Calculated properties

When a surface Ir atom (bonded to O and 9 Ir, and to Si of the adsorbate; 1.1 Å below the adsorbate-free surface's top heavy atom; one of 2 alike) beside reacted trisilylamine (split into H4NSi3 (on Ir and O) and 5 × H (on Ir)) on Ir(111)-(2×2) with 0.25 ML of O in fcc sites (coverage = 0.98/nm2) is calculated with r2SCAN ΔSCF on r2SCAN+rVV10 geometries (remark: its lab check passed, but had no case like this; other products may be lower), the Ir 4f7/2 BE (vs. EF, one-point calibration to experiment) is 60.74 eV, the Ir 4f7/2 core-level shift with respect to the substrate line is -0.07 eV, the initial-state contribution to the Ir 4f7/2 core-level shift relative to the substrate peak is -0.23 eV and the ΔBE_final(Ir 4f7/2) vs. substrate peak is 0.16 eV.